Computed values

[PET-OMat-S+D3(BJ) (machine-learned potential)] ordered In0.5Ga0.5S0.5Se0.5, two-dimensional crystal, under an in-plane biaxial strain of -1.5%: total energy per atom referenced to zero strain = 3.721 meV atom⁻¹, mean in-plane 2D stress (positive = tensile) = -1.300 N/m
[PET-OMAD-S (machine-learned potential)] Al3P2As (P3m1, No. 156), uniaxial [1-100] strain of -0.75%: total energy per atom referenced to zero strain = 0.394 meV atom⁻¹, stress along the uniaxial loading direction (positive for tension) = -0.793 GPa